We ran binary-encounter-Bethe (BEB) theory on Hartree-Fock orbitals with an ωB97M-V threshold on gaseous Hf(NMe2)2(OH)2 (name: bis(dimethylamido)dihydroxohafnium) (remark: not checked against measurements; Hartree-Fock's electronic state may differ from DFT's) and found that its electron-impact total ionization cross section (TICS) at 50 eV is 21.2 Å², its electron-impact total ionization cross section (TICS) at 70 eV is 22.9 Å², its electron-impact total ionization cross section (TICS) at 100 eV is 22.7 Å², its electron-impact total ionization cross section (TICS) at 200 eV is 18.5 Å², its electron-impact total ionization cross section (TICS) at 500 eV is 11.1 Å² and its electron-impact total ionization cross section (TICS) at 1000 eV is 6.75 Å². We ran binary-encounter-Bethe (BEB) theory on Hartree-Fock orbitals with an ωB97M-V threshold on gaseous ScI (name: scandium monoiodide) (remark: not checked against measurements; Hartree-Fock's electronic state may differ from DFT's; a ground state's spin is unsure) and found that its electron-impact total ionization cross section (TICS) at 50 eV is 10.7 Å², its electron-impact total ionization cross section (TICS) at 70 eV is 10.3 Å², its electron-impact total ionization cross section (TICS) at 100 eV is 9.24 Å², its electron-impact total ionization cross section (TICS) at 200 eV is 6.67 Å², its electron-impact total ionization cross section (TICS) at 500 eV is 3.69 Å² and its electron-impact total ionization cross section (TICS) at 1000 eV is 2.19 Å². We ran binary-encounter-Bethe (BEB) theory on Hartree-Fock orbitals with an ωB97M-V threshold on gaseous Ru(PF3)2 (name: bis(trifluorophosphine)ruthenium) (remark: not checked against measurements; Hartree-Fock's electronic state may differ from DFT's; a ground state's spin is unsure) and found that its electron-impact total ionization cross section (TICS) at 50 eV is 12.8 Å², its electron-impact total ionization cross section (TICS) at 70 eV is 14.6 Å², its electron-impact total ionization cross section (TICS) at 100 eV is 15.4 Å², its electron-impact total ionization cross section (TICS) at 200 eV is 13.7 Å², its electron-impact total ionization cross section (TICS) at 500 eV is 8.87 Å² and its electron-impact total ionization cross section (TICS) at 1000 eV is 5.60 Å². When gaseous Rh(EtCp)(CO) (name: carbonyl(ethylcyclopentadienyl)rhodium) is calculated with binary-encounter-Bethe (BEB) theory on Hartree-Fock orbitals with an ωB97M-V threshold (remark: not checked against measurements; Hartree-Fock's electronic state may differ from DFT's; a ground state's spin is unsure), the electron-impact total ionization cross section (TICS) at 50 eV is 22.3 Å², the electron-impact total ionization cross section (TICS) at 70 eV is 23.9 Å², the electron-impact total ionization cross section (TICS) at 100 eV is 23.6 Å², the electron-impact total ionization cross section (TICS) at 200 eV is 19.1 Å², the electron-impact total ionization cross section (TICS) at 500 eV is 11.5 Å² and the electron-impact total ionization cross section (TICS) at 1000 eV is 7.00 Å². We ran binary-encounter-Bethe (BEB) theory on Hartree-Fock orbitals with an ωB97M-V threshold on gaseous Ti(NMe2) (name: (dimethylamido)titanium) (remark: not checked against measurements; Hartree-Fock's electronic state may differ from DFT's; a ground state's spin is unsure) and found that its electron-impact total ionization cross section (TICS) at 50 eV is 12.3 Å², its electron-impact total ionization cross section (TICS) at 70 eV is 12.7 Å², its electron-impact total ionization cross section (TICS) at 100 eV is 12.1 Å², its electron-impact total ionization cross section (TICS) at 200 eV is 9.54 Å², its electron-impact total ionization cross section (TICS) at 500 eV is 5.61 Å² and its electron-impact total ionization cross section (TICS) at 1000 eV is 3.41 Å². When gaseous In(allyl)2 (name: bis(allyl)indium) is calculated with binary-encounter-Bethe (BEB) theory on Hartree-Fock orbitals with an ωB97M-V threshold (remark: not checked against measurements), the electron-impact total ionization cross section (TICS) at 50 eV is 18.7 Å², the electron-impact total ionization cross section (TICS) at 70 eV is 19.6 Å², the electron-impact total ionization cross section (TICS) at 100 eV is 18.9 Å², the electron-impact total ionization cross section (TICS) at 200 eV is 14.9 Å², the electron-impact total ionization cross section (TICS) at 500 eV is 8.83 Å² and the electron-impact total ionization cross section (TICS) at 1000 eV is 5.38 Å².